Simulation summary

Crystal  Symmetry  System  Theory  Remark  Result
Nb2Mo  Cmcm, #63  -  GGA-PBEsol  -  average volume per atom 16.7 Å³/atom
ω-titanium  -  +1.5% [0001] uniaxial strain, lateral dimensions fixed  PET-MAD-S 1.6 (machine-learned potential)  -  lowest zone-centre optic mode frequency (negative when imaginary) 134.2 cm-1
KRb3Sr4Bi4  I4mm, #107  under biaxial strain of +1.2% in the (001) plane  GGA-PBEsol  -  average volume per atom 46.5 Å³/atom
Y2Cu2Sn  P2/m, #10  -  r2SCAN+D3(BJ)-ATM  -  average volume per atom 20.9 Å³/atom
Mn2OsAl3  P4/mmm, #123  -  HSE  doubtful  bulk modulus B 119 GPa
Cs2MgPbSe3S  Cm  -  GGA-PBEsol  doubtful  static εr 9.4
CsRbNa2ZrTiO6  Amm2  -  r²SCAN  -  mean electronic dielectric constant ε∞ 3.191; mean long-wavelength refractive index 1.786
Ta3Mo2WB6  C2, #5  -  r²SCAN  -  computed bandgap energy 0.00 eV
CuAl2AsS2  I-4m2  -  GGA-PBEsol  -  formation energy from the elements -0.67 eV atom⁻¹
InScO3  Imma, #74  fixed YScO3 cell  MACE-MPA-0 (machine-learned potential)  without LO-TO splitting  highest Γ-point phonon frequency 621 cm-1
Rb4TeSeS4  Cm, #8  -  WC  -  CBM effective mass 0.60 m0
TiVW2  P4/mmm, #123  -  HSE  -  lowest zone-centre optic mode frequency (negative when imaginary) 80.47 cm-1